Simulation summary

Within CCSD(T)//ωB97X-D3(BJ), the SnCl + NH2 dissociation channel of the isolated SnCl(NH2) molecule (remark: not checked against measurements) is found to have a bond dissociation energy at 0 K of 3.28 eV.
the gas-phase dissociation CF3OCF=CF2 → CF3OCCF2 + F (parent molecule: perfluoro(methyl vinyl ether)) was studied in B2GP-PLYP-D3(BJ)//ωB97X-D3(BJ) (remark: not checked against measurements), where its bond dissociation energy at 0 K equals 5.19 eV.
Within PBE0-D3(BJ)//ωB97X-D3(BJ), the gas-phase dissociation MoCpBr2 → MoBr2 + Cp (remark: not checked against measurements) is found to have a bond dissociation energy at 0 K of 3.80 eV.
the gas-phase dissociation RhCp(CO)(PMe3) → Rh(CO)(PMe3) + Cp was studied in B2GP-PLYP-D3(BJ)//ωB97X-D3(BJ) (remark: not checked against measurements), where its bond dissociation energy at 0 K equals 4.09 eV.
the gas-phase dissociation WOF4(NHMe2) → WF4(NHMe2) + O was studied in ωB97M-V//ωB97X-D3(BJ) (remark: not checked against measurements), where its bond dissociation energy at 0 K equals 7.00 eV.
Within PBE0-D3(BJ)//ωB97X-D3(BJ), the gas-phase dissociation ZnMe2(PMe3) → ZnMe(PMe3) + CH3 (remark: not checked against measurements) is found to have a bond dissociation energy at 0 K of 3.02 eV.
Within B2GP-PLYP-D3(BJ)//ωB97X-D3(BJ), H atom loss from gaseous WHF3 to form WF3 (remark: not checked against measurements; a ground state's spin is unsure) is found to have a bond dissociation energy at 0 K of 2.80 eV.
Within r2SCAN-D4//ωB97X-D3(BJ), the CH2F + CH2 dissociation channel of the isolated CH2FCH2 molecule (parent molecule: 2-fluoroethyl radical) (remark: not checked against measurements) is found to have a bond dissociation energy at 0 K of 4.07 eV.